First-principles data

Formula, Case, Functional, Remark, Shortest bond from adsorbate O to surface Zr [Å], "Shortest H-bond donated by the adsorbate (O–H···O, H···acceptor distance) [Å]", Largest O-H bond length change upon adsorption [Å], Largest C-O bond length change upon adsorption [Å], Largest C-H bond length change upon adsorption [Å]
EtOH adsorbed on bare monoclinic ZrO2(001), "molecular adsorption, coverage 0.93 nm⁻²", r2SCAN+rVV10, "the surface is metastable, as it has a lower form; at best metastable, as a reacted form is lower in r2SCAN+rVV10", 2.35, 1.72, 0.042, 0.035, -0.012